Crystal; Symmetry; Method; Number of electrons in occupied 3d states per V atom; Occupied V 3d band centre relative to E_F [eV]; Number of electrons in occupied 3d states per Fe atom; Occupied Fe 3d band centre relative to E_F [eV]; Number of electrons in occupied 4d states per Rh atom; Occupied Rh 4d band centre relative to E_F [eV]
tetragonal Fe1 Rh1 V4; P4/mmm, tetragonal; r²SCAN; 3.9; -1.95; 6.7; -2.94; 8.3; -3.75